* La3FeAl3Si2 (P-62m), (10-10) surface, 6.1 Å film: PBEsol+SOC magnetic moment 0.21 Bohr magnetons per atom
* tetragonal V$_3$PdCu (I4mm): MACE-MPA-0 (machine-learned potential) isotropic shear modulus μ (Hill approximation) 57.73 GPa, E$_{VRH}$ 155.8 GPa, elastic tensor component C$_{11}$ 225.2 GPa, elastic tensor component C$_{12}$ 154.2 GPa, elastic tensor component C$_{13}$ 144.0 GPa, elastic tensor component C$_{33}$ 214.5 GPa
* tetragonal Sr$_2$Ag$_2$NiO$_2$Se$_2$ (I4/mmm), (100) facet, thickness t = 4.0 Å: HISS N(E) within ~0.2 eV of E$_F$ 0.187 states/eV per atom, spin polarization near the Fermi level -49.35 %, highest spin magnetic moment among all atomic sites 1.546 μB
* PtPd (P-6m2), (11-20) surface, 4.1 Å film: PBEsol computed band gap 0.00 eV
* rhombohedral Ba$_2$SrTeO$_6$ (R-3), Ca substituting for Sr, 1/4 substitution: r²SCAN computed largest energy gap near the Fermi level 4.219 eV, computed ε(lowest unoccupied) − ε(highest occupied) 4.219 eV
* HfMoN2 (P312): optB88-vdW N(E) within ~0.4 eV of E$_F$ 0.338 states/eV per atom
* Ru2Co3Al5 (P4/mmm): LDA N(E) within ~0.2 eV of E$_F$ 0.504 states/eV per atom
* AlB2-type yttrium disilicide, Sb substituting for Si, 1/24 substitution: HSE06 (remark: doubtful: it includes the strain energy of another functional's geometry) substitution energy E$_{sub}$ 1.14 eV
* trigonal KGeO$_6$I (P312): PBEsol mean atomic volume 14.8 Å³/atom
* rhombohedral Ag$_7$Au$_2$Cu$_6$ (R3): PET-MAD-S 1.6 (machine-learned potential) mean atomic volume 16.4 Å³/atom
* orthorhombic LaAuInGa$_2$ (Imm2), (100) facet, thickness t = 6.5 Å: PET-OMat-S (machine-learned potential) γ$_{surf}$ 0.77 J/m2
* monoclinic Sc$_8$As$_4$S$_3$ (C2/m), Ti substituting for Sc (next to 2 As and 3 S), 1/16 substitution: vdW-DF2 N(E) within ~0.4 eV of E$_F$ 0.492 states/eV per atom